First-principles data

compound, case, method, remark, result
beta-Si3N4 (0001) (clean surface), "C atom (in C3H8Si; bonded to 3 H and Si; one of 2 alike) of reacted SiMe3Cl (split into C3H8Si (on N and Si), H (on N) and Cl (on Si)), coverage 0.67 per nm²", HSE06 ΔSCF on r2SCAN+rVV10 geometries, "its lab check passed, but had no case like this; the surface is metastable, as it has a lower form; other products may be lower", binding energy E_b of the carbon 1s level with respect to the vacuum level of the surface without adsorbates (calibrated to one measured line) 289.41 eV
adsorbate-free Ru (0001) facet, "C atom (in C2H5; bonded to 3 H and C; one of 2 alike) of the adsorbed product of the step ZnEt* → Zn* + Et* (earlier: ZnEt2 dissociates at its bond to Et), coverage 0.99 per nm²", RPBE ΔSCF on r2SCAN+rVV10 geometries, "its lab check passed, but had no case like this; the product may have lower forms", C 1s XPS peak position on a Fermi-referenced binding-energy scale calibrated with one measured line 284.67 eV
"O-covered Ir(111) (0.25 ML, fcc sites, 2×2)", "C atom (bonded to 2 H and 2 C; 4.1 Å above the adsorbate-free surface's top heavy atom) of intact adsorbed Ru(EtCp)2, coverage 0.98 per nm²", RPBE ΔSCF on r2SCAN+rVV10 geometries, "its lab check passed, but had no case like this; partly dissociated, with a bond stretched by over 18%; the hole is probably overscreened in this small cell; a charge-transfer final state, so the main line may lie higher", C 1s XPS peak position on a Fermi-referenced binding-energy scale calibrated with one measured line 285.91 eV
am-Al2O3 with a surface OH concentration of 7.2 per nm², "C atom (bonded to 3 H and C; one of 3 alike) of intact adsorbed AlEt3, coverage 0.90 per nm²", HSE06 ΔSCF on r2SCAN+rVV10 geometries, "its lab check passed, but had no case like this; one small patch, and a learned potential made the glass; the surface is metastable, as it has a lower form", binding energy E_b of the carbon 1s level with respect to the vacuum level of the surface without adsorbates (calibrated to one measured line) 289.01 eV
adsorbate-free W (110) facet, "C atom (in C2H5O; bonded to 3 H and C) of reacted Si(OEt)4 (split into C6H15O3Si (on W) and C2H5O (on W)), coverage 0.88 per nm²", RPBE ΔSCF on r2SCAN+rVV10 geometries, "its lab check passed, but had no case like this; other products may be lower", C 1s XPS peak position on a Fermi-referenced binding-energy scale calibrated with one measured line 285.01 eV
am-SiO2 with a surface OH concentration of 4.1 per nm², "C atom (in a molecule with no bond to the surface; bonded to 2 O and C) of intact adsorbed tBuCOOH, coverage 0.69 per nm²", PBEsol ΔSCF on r2SCAN+rVV10 geometries, "its lab check passed, but had no case like this; one small patch, and a learned potential made the glass; the surface is metastable, as it has a lower form; less sure, as electrons probably drifted into a level that the hole pulls down", binding energy E_b of the carbon 1s level with respect to the vacuum level of the surface without adsorbates (calibrated to one measured line) 294.56 eV
"clean NiSi(010) (Pnma setting, b the shortest axis)", "C atom (in C3H9Si; bonded to 3 H and Si; one of 3 alike) of reacted SiMe3Cl (split into C3H9Si (on Si) and Cl (on Si)), coverage 0.89 per nm²", PBEsol ΔSCF on r2SCAN+rVV10 geometries, "its lab check passed, but had no case like this; the thin slab distorts; the surface is metastable, as it has a lower form; other products may be lower", C 1s XPS peak position on a Fermi-referenced binding-energy scale calibrated with one measured line 283.63 eV
bare amorphous InGaZnO4, "C atom (in C10H30N5Ta; bonded to 3 H and N; one of 10 alike) of reacted Ta(NMe2)5 (split into C8H24N4Ta (on Ga and O) and C2H6N (on Ga)), coverage 0.86 per nm²", HSE06 ΔSCF on r2SCAN+rVV10 geometries, "its lab check passed, but had no case like this; one small patch, and a learned potential made the glass; other products may be lower", binding energy E_b of the carbon 1s level with respect to the vacuum level of the surface without adsorbates (calibrated to one measured line) 291.29 eV
adsorbate-free Ta (110) facet, "C atom (in C8H10O2Ru; bonded to 3 H and C; one of 2 alike) of the adsorbed product of the step Ru(dmbd)(CO)3 → Ru(dmbd)(CO)2* + CO* (dmbd = 2,3-dimethylbutadiene), coverage 0.81 per nm²", RPBE ΔSCF on r2SCAN+rVV10 geometries, "its lab check passed, but had no case like this; the product may have lower forms; a charge-transfer final state, so the main line may lie higher", C 1s XPS peak position on a Fermi-referenced binding-energy scale calibrated with one measured line 285.10 eV
adsorbate-free Rh (111) facet, "C atom (bonded to 3 H and C) of intact adsorbed BuSH, coverage 1.01 per nm²", r2SCAN ΔSCF on r2SCAN+rVV10 geometries, "its lab check passed, but had no case like this; at best metastable, as a reacted form is lower", C 1s XPS peak position on a Fermi-referenced binding-energy scale calibrated with one measured line 284.40 eV
gaseous tricarbonyl(methylcyclopentadienyl)manganese (Mn(MeCp)(CO)3), "C atom (bonded to H, 2 C and Mn; C-C 1.41 to 1.43 Å, C-Mn 2.14 Å; one of 2 alike), isolated molecule", PBEsol ΔSCF on r2SCAN+rVV10 geometries, "its lab check passed, but lacked some of these elements", "C 1s core ionization energy (vacuum-level reference, calibrated using one measured peak) 291.11 eV; carbon 1s core-electron binding energy shift (ΔCEBE) from C bonded to 4 H in gaseous CH4 0.27 eV"
gaseous bis(1-dimethylamino-2-propoxo)nickel (Ni(dmap)2), "C atom (bonded to 3 H and N; one of 4 alike), isolated molecule", RPBE ΔSCF on r2SCAN+rVV10 geometries, "its lab check passed, but lacked some of these elements", "C 1s core ionization energy (vacuum-level reference, calibrated using one measured peak) 290.94 eV; carbon 1s core-electron binding energy shift (ΔCEBE) from C bonded to 4 H in gaseous CH4 0.10 eV"
clean (001) face of TiSi2 in the C54 structure, "C atom (bonded to O and Co, and to 2 Si and Ti of the surface) of intact adsorbed CoCp(CO)2, coverage 0.64 per nm²", r2SCAN ΔSCF on r2SCAN+rVV10 geometries, "its lab check passed, but had no case like this; the thin slab distorts; the surface is metastable, as it has a lower form; at best metastable, as a reacted form is lower; a bond of the surface opens", C 1s XPS peak position on a Fermi-referenced binding-energy scale calibrated with one measured line 284.20 eV
"Mo(110), with half a layer of O in threefold hollows (2×1)", "C atom (bonded to 2 H and 2 C; C-C 1.51 to 1.52 Å) of intact adsorbed BuSH, coverage 0.89 per nm²", RPBE ΔSCF on r2SCAN+rVV10 geometries, "its lab check passed, but had no case like this; at best metastable, as a reacted form is lower", C 1s XPS peak position on a Fermi-referenced binding-energy scale calibrated with one measured line 284.75 eV
clean AlN(10-10) surface, "C atom (bonded to 3 H and C) of intact adsorbed EtSH, coverage 1.08 per nm²", PBEsol ΔSCF on r2SCAN+rVV10 geometries, "its lab check passed, but had no case like this; at best metastable, as a reacted form is lower", binding energy E_b of the carbon 1s level with respect to the vacuum level of the surface without adsorbates (calibrated to one measured line) 290.41 eV
amorphous HfO2 with 6.7 OH per nm², "C atom (bonded to H and 2 C) of intact adsorbed hexafluoroacetylacetone (enol), coverage 0.84 per nm²", r2SCAN ΔSCF on r2SCAN+rVV10 geometries, "its lab check passed, but had no case like this; one small patch, and a learned potential made the glass; at best metastable, as a reacted form is lower; a bond of the surface opens", binding energy E_b of the carbon 1s level with respect to the vacuum level of the surface without adsorbates (calibrated to one measured line) 289.46 eV
gaseous tris(dimethylamido)antimony (Sb(NMe2)3), "C atom (bonded to 3 H and N; one of 6 alike), isolated molecule", RPBE ΔSCF on r2SCAN+rVV10 geometries, "its lab check passed, but lacked some of these elements", "C 1s core ionization energy (vacuum-level reference, calibrated using one measured peak) 290.79 eV; carbon 1s core-electron binding energy shift (ΔCEBE) from C bonded to 4 H in gaseous CH4 -0.05 eV"
gaseous (di-sec-butylamino)silane (SiH3(NsBu2)), "C atom (bonded to 2 H and 2 C; one of 2 alike), isolated molecule", PBEsol ΔSCF on r2SCAN+rVV10 geometries, -, "C 1s core ionization energy (vacuum-level reference, calibrated using one measured peak) 290.32 eV; carbon 1s core-electron binding energy shift (ΔCEBE) from C bonded to 4 H in gaseous CH4 -0.52 eV"
clean RuAl(110) surface, "C atom (bonded to H and 2 C, and to Ru of the surface; one of 3 alike) of intact adsorbed pyridine, coverage 1.00 per nm²", r2SCAN ΔSCF on r2SCAN+rVV10 geometries, "its lab check passed, but had no case like this", C 1s XPS peak position on a Fermi-referenced binding-energy scale calibrated with one measured line 284.15 eV
clean CoSi2(111) with the surface stacking sequence Si/Co/Si, "C atom (bonded to H and 2 C; one of 2 alike) of intact adsorbed pyrrole, coverage 0.91 per nm²", RPBE ΔSCF on r2SCAN+rVV10 geometries, "its lab check passed, but had no case like this", C 1s XPS peak position on a Fermi-referenced binding-energy scale calibrated with one measured line 284.42 eV
gaseous tetrakis(dimethylamido)zirconium (Zr(NMe2)4), "C atom (bonded to 3 H and N; one of 8 alike), isolated molecule", HSE06 ΔSCF on r2SCAN+rVV10 geometries, "its lab check passed, but lacked some of these elements", "C 1s core ionization energy (vacuum-level reference, calibrated using one measured peak) 290.84 eV; carbon 1s core-electron binding energy shift (ΔCEBE) from C bonded to 4 H in gaseous CH4 0.00 eV"
"(0001) face of wurtzite-structure ZnO after hydroxylation, carrying 5.6 OH bridges per nm²", "C atom (bonded to H and 2 C; one of 5 alike) of intact adsorbed aniline, coverage 0.92 per nm²", r2SCAN ΔSCF on r2SCAN+rVV10 geometries, the slab has an unscreened polarization field; the slab's own field lowers the top's lines by roughly 0.2 eV against the substrate's; a bond of the surface opens, binding energy E_b of the carbon 1s level with respect to the vacuum level of the surface without adsorbates (calibrated to one measured line) 288.44 eV
anatase TiO2(001) hydroxylated to 4.7 terminal OH groups/nm², "C atom (in C9H21O3Ti; bonded to 3 H and C; one of 6 alike) of the adsorbed product of the step O-H* + Ti(OiPr)4 → O-Ti(OiPr)3* + iPrOH, coverage 0.78 per nm²", HSE06 ΔSCF on r2SCAN+rVV10 geometries, "its lab check passed, but had no case like this; the real surface's full reconstruction is left out; the product may have lower forms", binding energy E_b of the carbon 1s level with respect to the vacuum level of the surface without adsorbates (calibrated to one measured line) 289.78 eV
gaseous acetone, "C atom (bonded to 3 H and C; one of 2 alike), isolated molecule", r2SCAN ΔSCF on r2SCAN+rVV10 geometries, -, "C 1s core ionization energy (vacuum-level reference, calibrated using one measured peak) 291.13 eV; carbon 1s core-electron binding energy shift (ΔCEBE) from C bonded to 4 H in gaseous CH4 0.29 eV; initial-state contribution to the C 1s core-level shift relative to C bonded to 4 H in gas-phase CH4 0.76 eV; C 1s final-state shift (screening part only) vs. C bonded to 4 H in CH4(g) -0.47 eV"